- SrZnC2O6 [R-3], +0.75% biaxial strain parallel to (10-10): GGA-PBEsol εs 11.9
- Ge3C [Imm2]: DFT-LDA (remark: without LO-TO splitting) highest optical phonon frequency at Γ 665 cm-1
- LaAu2Si2 [I4/mmm]: HSE density of states within about 0.2 eV of the Fermi energy 0.207 states/eV per atom
- TiNbMoP3 [R3]: r²SCAN+SOC E_f -1.01 eV atom⁻¹
- ordered SnSe0.5Te0.5 [Pmm2]: PET-OMat-S (machine-learned potential) volume per atom 31.0 Å³/atom
- NaYPoTe [R-3m]: GGA-PBEsol hole effective mass mh* harmonically averaged over directions 0.263 m0
- Ti4N [Cmmm]: HSE E_f -0.85 eV atom⁻¹
- Ba2ScO3 [Immm], uniaxial strain ∥ [001]: -0.75%: HSE (remark: without LO-TO splitting) highest optical phonon frequency at Γ 474 cm-1